Within DFT-PBEsol, Cd2GeO6W (R3, no. 146) (remark: doubtful) is found to have a me* of 0.89 m₀.
ordered PdGe0.5Si0.5 (P21/m, no. 11) (strained +1.5% in shear between [001] and [100]) was studied in DFT-PBEsol, where its density of electronic states g(E) within roughly 0.2 eV on either side of the Fermi level equals 0.287 states/eV per atom, its strain energy equals 0.998 meV per atom and its σ_shear equals 1.418 GPa.
Within GFN1-xTB (tight binding), ZrS2 (Pca21) is found to have an energy difference ΔE with respect to the P21/c phase of 0.93 meV per atom.
HfSeSi (P4/nmm, no. 129) was studied in PBE+D3(BJ)-ATM+SOC, where its min. optical phonon freq. at Γ (imag. as negative) equals 92.98 cm-1.
Within PBE+D3(BJ), LaTe2 (lanthanum telluride) (Pmmn, no. 59) is found to have a density of electronic states g(E) within roughly 0.4 eV on either side of the Fermi level of 0.191 states/eV per atom and an energy difference ΔE with respect to the P4/nmm phase of -0.30 meV per atom.
Zn2Cd2HgSe5 (zinc cadmium mercury selenide) (P3m1, no. 156) was studied in PBE+D3(BJ) (remark: doubtful: it includes the strain energy of another functional's geometry), where its formation energy per atom equals -0.48 eV atom⁻¹.
LuNiBi (F-43m) (on the lattice of LuNiSb) was studied in DFT-r2SCAN, where its highest spin moment of any atom equals 0.000 Bohr magnetons.
In experiments on PbS (rocksalt, Fm-3m), the smallest direct gap is 0.41 eV (300 K). Within DFT-HSE06, PbS (P63mc) is found to have a calculated smallest direct gap of 2.052 eV.
Within r²SCAN+D3(BJ), Ga3ScO6 (gallium scandium oxide) (R32, no. 155) is found to have a volume per atom of 10.1 Å³ per atom.
Within PBE0@PBE, AsGa3In3P5 (P3m1, no. 156) is found to have a calculated energy gap of 1.42 eV.
cubic SbRb3 (Fm-3m) was studied in SCAN, where its me* equals 0.15 m₀.
ordered Ta0.75Nb0.25Ru (Pmmm, no. 47) (external pressure of 1.5 GPa) was studied in DFT-r2SCAN, where its density of electronic states g(E) within roughly 0.2 eV on either side of the Fermi level equals 0.793 states/eV per atom.
Ge2N8Si3Sn (Pm, no. 6) (+3.6% biaxial strain in (001), no Poisson relaxation) was studied in PET-OMAD-S (machine-learned potential), where its strain energy equals 33.28 meV per atom and its mean in-plane normal stress in the tension-positive convention equals 12.15 GPa.
B2NP (P-6m2, no. 187) was studied in DFT (LDA), where its K0 equals 97 GPa.
PbSnTe2 (R-3m) was studied in MS2, where its volume per atom equals 32.1 Å³ per atom.
Pb2ZrTiO6 (lead zirconium titanium oxide) (P4/mmm, no. 123) (external pressure of 7.5 GPa) was studied in DFT (LDA) (remark: doubtful), where its me* equals 0.69 m₀.
K2AgCl3 (potassium silver chloride) (P-3m1, no. 164) was studied in DFT (LDA), where its formation energy per atom equals -1.58 eV atom⁻¹.
cubic perovskite RbBiO3 (Pm-3m) (on the lattice of CsBiO3) was studied in DFT-PBEsol, where its min. optical phonon freq. at Γ (imag. as negative) equals 102.4 cm-1.
Within DFT-r2SCAN, rhombohedral Sb ((10-10) in-plane biaxial strain of -1%) (remark: doubtful) is found to have a density of electronic states g(E) within roughly 0.2 eV on either side of the Fermi level of 0.056 states/eV per atom.
VSnSe4 (vanadium tin selenide) (P-3m1, no. 164) (+2% [11-20] uniaxial strain) was studied in PBE+D3(BJ), where its volume per atom equals 22.6 Å³ per atom.
ordered Sn0.5Ge0.5Se (Pm, no. 6) (strained +1.2% in shear between [001] and [010]) was studied in PBEsol0 (remark: doubtful: the step to a band edge, which was taken from another method's bands, may not hold here), where its calculated smallest direct gap equals 1.013 eV.
CsCl-type HgMn was studied in DFT-r2SCAN (remark: not the ground state), where its net magnetization equals 2.10 μB per atom.
Within DFT-PBE, RhCoAl2 intermetallic (P4/mmm, no. 123) (+0.75% [100] uniaxial strain) is found to have a volume per atom of 12.7 Å³ per atom.
Within DFT-r2SCAN, Au3CuSn4 intermetallic (P2/m, no. 10) (+1.5% [001] uniaxial strain) is found to have a calculated energy gap of 0.00 eV.